First-principles data

crystal & symmetry & case & method & result \\
\hline
K2MnSe2 & Ibam, #72 & - & r2SCAN+rVV10 & mass density 3.29 g/cm³; decomposition energy (negative if stable) -37 meV/atom; cohesive energy 3.43 eV/atom \\
wurtzite-derived beryllium silicon nitride & - & - & Boltzmann equation in r2SCAN & ratio of coherence conductivity κc to total lattice thermal conductivity κL at 300 K (BTE with the r2SCAN functional) 0.00 %; r2SCAN Boltzmann-transport lattice thermal conductivity anisotropy (highest/lowest direction) at 300 K 1.04; lowest directional κL at 300 K (r2SCAN) 140.8 W/m·K; average phonon linewidth-to-frequency ratio at 300 K from the Boltzmann transport equation with r2SCAN 0.20 %; directionally averaged lattice thermal conductivity κL at 300 K from the r2SCAN phonon BTE 144.46 W/m·K \\
Li2AgGa2 & R-3m & (01-12) surface & r²SCAN & E_surf 0.71 J m-2 \\
Sc4CoAl & F-43m & - & revTPSS & mass density 3.76 g/cm³; total DOS at the Fermi energy 0.86 per eV per atom \\